[r2SCAN] an O vacancy with added N near the interface of amorphous Al2O3 on amorphous InGaZnO4, 1.6 Å into the amorphous InGaZnO4 from interface 2 (remark: one site in one model; includes a wider rearrangement of the stack; a lower structure may be missing; an unsure charge correction; not checked against measurements): E_bind of N (isolated-atom reference, positive = stable against loss of the atom), EF at the amorphous InGaZnO4 VBM = 2.83 eV, N binding energy with EF at midgap of a-InGaZnO4 (free-atom reference, positive = bound) = 1.78 eV
[HSE06] an O vacancy with added N near the interface of amorphous HfO2 on amorphous InGaZn4O7, 0.2 Å into the amorphous HfO2 from interface 1 (remark: one site in one model; includes a wider rearrangement of the stack; not checked against measurements): binding energy of N relative to a free N atom (positive if bound), charge state +1 before and after binding = 3.76 eV
[r2SCAN] O vacancy with added N near the amorphous SiO2/amorphous InGaZnO4 interface (model 2), 1.2 Å deep in a-InGaZnO4, measured from interface 1 (remark: one site in one model; the defect moves or rebonds away from this site; a nearby site is lower; a lower structure may be missing; an unsure charge correction; not checked against measurements): E_bind of N (isolated-atom reference, positive = stable against loss of the atom), EF at the amorphous InGaZnO4 VBM = 2.62 eV
[HSE06] an O vacancy with added N near the interface of amorphous HfO2 on amorphous In3GaZn2O8, 0.5 Å into the amorphous In3GaZn2O8 from interface 2 (remark: one site in one model; the defect moves or rebonds away from this site; a lower structure may be missing; includes a wider rearrangement of the stack; not checked against measurements): binding energy of N relative to a free N atom (positive if bound), charge state +2 before and after binding = 1.58 eV, E_bind of N (isolated-atom reference, positive = stable against loss of the atom), EF at the amorphous In3GaZn2O8 VBM = 2.62 eV, N binding energy with EF at midgap of a-In3GaZn2O8 (free-atom reference, positive = bound) = 1.58 eV, E_bind of N (isolated-atom reference, positive = stable against loss of the atom), EF at the amorphous In3GaZn2O8 CBM = 2.74 eV